| Crystal | Case | Theory | Remark | Electronic energy of the product complex relative to the separated reactants [kJ/mol] |
|---|---|---|---|---|
| the aqueous cleavage of the Ge-Ge bond of Ge(GeH3)(OH)2-GeH3 (a cluster model of germanium) by HF | 4 further explicit waters, etchant at 1 mol/L, associative path | ωB97M-V/SMD//B3LYP-D4 | this method missed its lab check | -58.1 |
| the aqueous cleavage of the Si-O bond of SiF3-OHf(OH)3 (a cluster model of a silicate of Hf) by acid hydrolysis with H3O⁺ | 3 further explicit waters, etchant at 1 mol/L, associative path | ωB97M-V/SMD//B3LYP-D4 | this method missed its lab check; includes the metal's uptake of water; the metal may hold too few waters; forms with a further bridge, which can be much lower, were left out | -131.4 |
| the aqueous cleavage of the Si-As bond of SiH2(OH)-AsH2 (a cluster model of arsenic-doped silicon) by F⁻ with NH4⁺ | 3 further explicit waters, etchant at 1 mol/L, its parts already together, associative path | ωB97M-V/SMD//B3LYP-D4 | this method missed its lab check | -93.7 |
| cleavage of the Si–O bond by H3PO4 in water for the Si(OH)2F-OSiH3 cluster model of SiO2 | associative attack at 1 molar etchant, with 2 more water molecules included explicitly | ωB97M-V/SMD//B3LYP-D4 | this method missed its lab check | -30.8 |
| bond-cleaving attack of HF, accompanied by HCl, on the Si–N bond of the Si3N4 cluster model Si(NHSiH3)(NH2)2-NH2 in water | associative mechanism, 3 additional explicit waters, preformed etchant complex at 1 mol/L | ωB97M-V/SMD//B3LYP-D4 | this method missed its lab check | -246.6 |
| the aqueous cleavage of the Si-O bond of Si(OH)3-OSi(OH)3 (a cluster model of SiO2) by H3PO4 | 2 further explicit waters, etchant at 1 mol/L, associative path | ωB97M-V/SMD//B3LYP-D4 | this method missed its lab check | -50.9 |
| cleavage of the Si–O bond by H3PO4 in water for the Si(OSiH3)(OH)2-OSiH3 cluster model of SiO2 | associative attack at 1 molar etchant, with 4 more water molecules included explicitly | ωB97M-V/SMD//B3LYP-D4 | this method missed its lab check | -43.6 |
| aqueous-phase hydrolytic Si–F bond scission facilitated by HF in the SiH(SiH3)2–F cluster representing a halogen-etched Si surface | 1 M etchant, +3 explicit H2O, direct reaction, no adduct formed | ωB97M-V/SMD//B3LYP-D4 | this method missed its lab check | -12.1 |
| the aqueous cleavage of the Si-N bond of SiF3-N(SiH3)2 (a cluster model of silicon nitride) by water | no further explicit waters, etchant at 1 mol/L, associative path | ωB97M-V/SMD//B3LYP-D4 | this method missed its lab check | -39.0 |
| splitting of Si(CH3)F2–OSiH3 (a cluster mimicking low-k organosilica) at the Si–O bond by HF and H3O⁺ acting together in water | associative mechanism, 3 additional explicit waters, preformed etchant complex at 1 mol/L | ωB97M-V/SMD//B3LYP-D4 | this method missed its lab check | -35.4 |
| aqueous-phase Si–C bond cleavage by H2O in SiF3-CH(SiH3)2 (SiC or SiCO cluster model) | +3 explicit H2O, pure H2O, associative | ωB97M-V/SMD//B3LYP-D4 | this method missed its lab check; a structure keeps a stray imaginary mode | -104.8 |
| aqueous cleavage of the Si-N bond of SiCl(OH)2-NHSiH3 (a cluster model of nitride with leftover Cl) by H2PO4⁻ | associative attack at 1 molar etchant, with 3 more water molecules included explicitly | ωB97M-V/SMD//B3LYP-D4 | this method missed its lab check | -82.2 |